First-principles data

Q: What does HSE06 give for HgMgS2 in P-4m2 (-3% axial strain along [100] at fixed cross-section)?
A: The calculated band gap is 1.98 eV.

Q: What does v2-sregTM give for Ga2AlPAs2 in P3m1?
A: The mean electron effective mass is 0.36 m_e.

Q: What does EAM (force field) give for NiCoMo2Ti8 in I4/mmm (remark: without LO-TO splitting)?
A: The highest zone-center phonon frequency is 292 cm-1.

Task: estimate the HSE06 result for TaSnTiS6 in P3m1 (remark: doubtful: it includes the strain energy of another functional's geometry).
Answer: formation energy -0.97 eV/atom

Q: What does GFN1-xTB (tight binding) give for Ga8P7As in F-43m?
A: The volume is 22.7 Å³/atom.

Task: estimate the PET-OMAD-S (machine-learned potential) result for MgPb3S2Se2 in R-3m.
Answer: elastic constant C44 47.00 GPa, Poisson's ratio (Hill average) 0.266, longitudinal speed of sound in a polycrystal 3.642 km/s, transverse speed of sound in a polycrystal 2.057 km/s and elastic Debye temperature 233.6 K

Q: What does optB86b-vdW give for InCuNiHf in F-43m (ε_biax = -3% in the (001) plane)?
A: The density of states within about 0.2 eV of the Fermi level is 0.429 states/eV per atom, the mean Fermi velocity is 4.135 10⁵ m/s, the energy relative to the unstrained cell is 11.93 meV/atom and the mean in-plane stress, positive in tension is -4.274 GPa.

Task: estimate the PBEsol result for Sn2Ta3Hf3 in R32.
Answer: bulk modulus 140 GPa

Task: estimate the PBEsol result for InCu6Sb in P-6m2.
Answer: density of states within about 0.2 eV of the Fermi level 0.307 states/eV per atom

Q: What does PBEsol give for NbCo3S4 in P-43m (remark: not the ground state; doubtful: the run may have ended in a false, metastable or unconverged electronic or spin state)?
A: The lowest optical phonon at the zone centre (negative if imaginary) is 106.3 cm⁻¹.

Q: What does PBEsol give for PbHg2MgTe2S2 in C2?
A: The formation energy is -0.39 eV/atom.

Task: estimate the PBEsol result for YOF in P4/nmm.
Answer: static dielectric constant 23.1

Task: estimate the Stillinger-Weber (force field) result for ZnCd3SeTe3 in Pmm2.
Answer: volume 30.9 Å³/atom

Q: What does optB86b-vdW give for VSc2C2 in C2/c (remark: doubtful: it includes the strain energy of another functional's geometry)?
A: The formation energy is -0.62 eV/atom.

Q: What does HSE06+D3 give for OsO4 in I-42m (under 4 GPa)?
A: The change in volume is -21.15 %.

Q: What does GW (G0W0@PBE) give for SrGe2Se3 in P-3m1?
A: The calculated band gap is 1.18 eV.